Calculated properties

When CaCo2B2 [I4/mmm] is calculated with r2SCAN, the incompressibility is 112 GPa.
When monoclinic NbTe5 [P21/m, monoclinic] is calculated with r2SCAN+D4, the ρ_calc is 6.19 g/cc, the energy relative to the most stable decomposition products is 57 meV per atom and the N(EF) is 0.25 per eV per atom.
When a cadmium interstitial defect in tetragonal ordered Ge0.75Si0.25 [P-4m2, tetragonal] is calculated with the study of a defect (r2SCAN, against HSE06's band edges), the E_form (mid-gap Fermi level, growth conditions favoring the defect) is 3.68 eV and the formation energy of the interstitial with the Fermi level at midgap, referenced to the pure element is 3.68 eV.
When orthorhombic Ni5ZrO4(BO3)2 [Pmc21, orthorhombic] is calculated with r2SCAN+U, the formation enthalpy is -2.02 eV atom⁻¹.
We ran r2SCAN on monoclinic Mn16Rh15AuSi16 [Cm, monoclinic] and found that its incompressibility is 156 GPa.
We ran r2SCAN on the (021) orthorhombic ordered Mg2.5Zn0.5N2 surface [Pmmn, orthorhombic] and found that its IP is 2.55 eV.
We ran r2SCAN on trigonal Sc3Bi2P [P-3m1, trigonal] and found that its net magnetization is 0.00 μB/atom.
When an arsenic interstitial defect in cubic ordered Cd0.875Zn0.125Te [F-43m, cubic] is calculated with r2SCAN+rVV10, against HSE06's band edges, the donor level below the CBM is 0.70 eV, the acceptor ionization energy is 1.09 eV and the distance of the deepest charge transition level from the closer band edge is 0.70 eV.
When the (110) B2 ZrZn surface is calculated with r2SCAN (remark: on (110), next to Zr), the activation barrier Ea for H2(ads) dissociation calculated with the r2SCAN functional is 0.17 eV.
When BiInO4 [P2/c] is calculated with r2SCAN, the atomic volume is 13.1 Å^3/atom.
When rhombohedral Zn8(TeO)(O2)7 [R3, rhombohedral] is calculated with r2SCANh, the net magnetization is 0.00 μB/atom.
We ran r2SCAN on cubic Mn2VAl [Fm-3m, cubic] and found that its ρ_calc is 5.62 g/cc, its cohesive energy is 4.04 eV atom⁻¹ and its N(EF) is 0.418 per eV per atom.
We ran r2SCAN on the (010) orthorhombic Sm2Ni2In surface [Cmmm, orthorhombic] and found that its DFT-r2SCAN OH adsorption energy is -1.87 eV, its E_ads(Cl) from r2SCAN is -2.78 eV and its E_ads(Cl) − E_ads(OH) (r²SCAN) is -0.911 eV.
We ran r2SCAN on tetragonal La2Zn7Al [P-4m2, tetragonal] and found that its net magnetization is 0.00 μB/atom.
We ran r2SCAN on the (023) orthorhombic Hf4InN2 surface [Cmcm, orthorhombic] (remark: perhaps lowered by a distortion) and found that its E_surf is 1.70 J/m^2.
When C54 TiGe2 [Fddd, orthorhombic] is calculated with PBEsol, the incompressibility is 126 GPa.
When trigonal PtTeSe [P3m1, trigonal] is calculated with r2SCAN+D4, the calculated energy gap is 0.00 eV.
We ran r2SCAN+U+rVV10 on the (001) triclinic Ni2SbAsO6 surface [P-1, triclinic] and found that its E_surf is 1.21 J/m^2.
When hexagonal Ta3MoS8 [P63/mmc, hexagonal] is calculated with r2SCAN+rVV10, the formation enthalpy is -1.15 eV atom⁻¹.
We ran DD-r2SCANH on monoclinic ScO2 [C2/m, monoclinic] and found that its calculated energy gap is 6.15 eV.
When CdBe4Te5 [I-4] is calculated with r2SCAN, the incompressibility is 55 GPa.
When MgCd3S4 [Pmn21] is calculated with DD-RSH-CAM with spin-orbit coupling, the calculated energy gap is 3.47 eV.
We ran r2SCAN on the (211) surface of Ba4Te3 [I-43d] and found that its E_ads(H) from r2SCAN is -0.989 eV, its DFT-r2SCAN CO adsorption energy is -2.09 eV and its E_ads(H) − E_ads(CO) (r²SCAN) is 1.10 eV.
We ran r2SCAN on rhombohedral Ba2NF [R-3m, rhombohedral] and found that its ρ_calc is 5.56 g/cc, its energy relative to the most stable decomposition products is -4 meV per atom and its cohesive energy is 4.39 eV atom⁻¹.